First-principles data

According to PBE, Mg1 O6 Pb1 Ti2 (I4mm) has a hole mass (harmonic mean over directions) of 0.848 m_e.